{"compound": "SiO₂ film on (1-100)-oriented 4H-SiC", "system": "interstitial C (charge -1; spin moment 1 μB; 0.9 Å into the 4H-SiC from the interface; nearest its centre are C at 0.0 Å, C at 1.5 Å and C at 1.6 Å) in a stack", "method": "PBEsol on HSE06 geometries", "remark": "atoms' shifts narrowly missed their lab check; one small model of the interface; includes a wider rearrangement of the stack; atoms move off their sites", "initial-state C 1s binding-energy shift caused by the defect (one atom 1.5 Å from the defect's centre) [eV]": -1.70, "initial-state C 1s binding-energy shift caused by the defect (one atom 1.6 Å from the defect's centre, the lower in value of 2 sorts there) [eV]": 0.19, "initial-state C 1s binding-energy shift caused by the defect (one atom 1.6 Å from the defect's centre, the higher in value of 2 sorts there) [eV]": 0.32, "initial-state Si 2p binding-energy shift caused by the defect (one atom 2.4 Å from the defect's centre) [eV]": -0.53, "initial-state Si 2p binding-energy shift caused by the defect (one atom 2.5 Å from the defect's centre) [eV]": -0.51, "initial-state O 1s binding-energy shift caused by the defect (one atom 2.6 Å from the defect's centre) [eV]": -1.13}